formula & space group & system & method & remark & substitution energy [eV] \\
\hline
Ca$_4$BiTe$_2$Br & #139 & P atom occupying a Bi lattice site, substituted fraction x = 1/5 & DFT-PBEsol & - & -0.83 \\
HfPdSi & #62 & As atom occupying a Si lattice site, substituted fraction x = 1/8 & PET-OMAD-S (machine-learned potential) & - & 0.28 \\
TaMoTe$_4$ & - & Bi atom occupying a Te lattice site (site 2 of 4) in a sheet, substituted fraction x = 1/24 & DFT-r2SCAN & - & 1.13 \\
GeSi$_2$ & #10 & Al atom occupying a Si lattice site (next to 2 Ge and 2 Si), substituted fraction x = 1/16 & PET-OMAD-S (machine-learned potential) & - & 0.56 \\
δ′-dititanium nitride & #141 & Na atom occupying a Ti lattice site, substituted fraction x = 1/20 & r²SCAN+D3(BJ)+SOC & doubtful: it includes the strain energy of another functional's geometry & 3.46 \\
orthorhombic indium monosulfide & #58 & Mg atom occupying an In lattice site, substituted fraction x = 1/16 & MACE-MPA-0 (machine-learned potential) & - & -0.67 \\
MgCd$_2$ZnO$_4$ & #12 & In atom occupying a Cd lattice site, substituted fraction x = 1/8 & PET-OMat-S (machine-learned potential) & - & -0.24 \\
Fe$_2$Al$_3$Si & #227 & Ni atom occupying a Si lattice site, substituted fraction x = 1/4 & r²SCAN+rVV10 & - & 1.27 \\
Zr$_5$AlSn$_3$ & #193 & B atom occupying an Al lattice site, substituted fraction x = 1/4 & DFT-PBEsol & - & -0.31 \\
pilsenite (Bi$_4$Te$_3$) & - & Ge atom occupying a Bi lattice site (6-fold site), substituted fraction x = 1/16 & DFT-HSE06 & - & 0.44 \\
In4Ga3N7 & Cm & C substituting for N (site 6 of 7), 1 in 21 & DFT-HSE06 & - & 3.40 \\
Mg$_4$YAu$_5$ & #123 & Zn atom occupying an Au lattice site (site 1 of 3), substituted fraction x = 1/20 & DFT-PBEsol & - & 0.92 \\
Hf$_4$TaSe$_{10}$ & #2 & Nb atom occupying a Hf lattice site (site 1 of 2), substituted fraction x = 1/8 & optB86b-vdW & doubtful: it includes the strain energy of another functional's geometry & 1.78 \\
cubic barium tin oxide & #221 & Mg atom occupying a Sn lattice site, substituted fraction x = 1/8 & DFT-PBEsol & doubtful & 1.46 \\
Y$_3$GeTe$_2$ & #12 & Sc atom occupying an Y lattice site (site 2 of 2), substituted fraction x = 1/18 & rev-vdW-DF2 & doubtful: it includes the strain energy of another functional's geometry & 0.51 \\
α-germanium(IV) nitride & - & Zn atom occupying a Ge lattice site (site 1 of 2), substituted fraction x = 1/12 & r²SCAN+rVV10 & doubtful: it includes the strain energy of another functional's geometry & 3.85 \\
Hf2ZrTiSe8 & C2/m & Bi substituting for Hf, 1 in 8 & r²SCAN+rVV10 & doubtful: it includes the strain energy of another functional's geometry & 4.19 \\
CsC$_2$O$_2$ & #12 & N atom occupying a C lattice site, substituted fraction x = 1/16 & DFT-HSE06 & - & 2.14 \\
CuInSiO$_4$ & #74 & Bi atom occupying a Si lattice site, substituted fraction x = 1/6 & DFT-HSE06 & - & 5.07 \\
Hf$_4$SiP & #124 & vanadium atom occupying a Hf lattice site, substituted fraction x = 1/16 & DFT-PBEsol & - & 1.12 \\
Ba$_2$AgAuSb$_2$ & #187 & Sn atom occupying a Sb lattice site (next to 3 Ag), substituted fraction x = 1/8 & DFT-r2SCAN & - & 1.21 \\
B1 magnesia & - & Au atom occupying a Mg lattice site, substituted fraction x = 1/16 & DFT-HSE06 & doubtful: it includes the strain energy of another functional's geometry & 8.31 \\
Sb$_4$AsTe$_7$ & #164 & P atom occupying an As lattice site, substituted fraction x = 1/4 & BEEF-vdW & - & 0.62 \\
MnPd$_9$Au$_2$ & #123 & Ag atom occupying an Au lattice site, substituted fraction x = 1/4 & WC & doubtful: it includes the strain energy of another functional's geometry & 0.09 \\
V$_5$CAs$_3$ & #193 & Mo atom occupying a vanadium lattice site (8-fold site), substituted fraction x = 1/20 & BEEF-vdW & - & 0.94 \\
SrLaIr & P3m1 & Y substituting for La, 1 in 9 & DFT-r2SCAN & - & 0.27 \\
ordered HgS$_{0.25}$Se$_{0.75}$ & #31 & As atom occupying a Se lattice site (site 1 of 2), substituted fraction x = 1/12 & DFT-PBEsol & - & 1.21 \\
Fe$_3$PtPdNi$_3$ & #99 & Ag atom occupying a Pd lattice site, substituted fraction x = 1/4 & PET-OMat-S (machine-learned potential) & - & 1.07 \\
SrAu$_4$Sn & #216 & La atom occupying a Sr lattice site, substituted fraction x = 1/4 & DFT-HSE06 & doubtful: it includes the strain energy of another functional's geometry & -0.71 \\
Ca$_2$Ru$_3$CoB$_4$ & #115 & N atom occupying a B lattice site (next to 4 Ru), substituted fraction x = 1/16 & optB88-vdW & doubtful: it includes the strain energy of another functional's geometry & 0.16 \\
V$_4$MoCr$_3$ & #47 & Fe atom occupying a Cr lattice site (14-fold site), substituted fraction x = 1/12 & DFT-PBEsol & - & -0.60 \\
ScHfPd6 & P4/mmm & Au substituting for Pd (next to 4 Hf and 8 Pd), 1 in 24 & DFT-r2SCAN & doubtful & 0.25 \\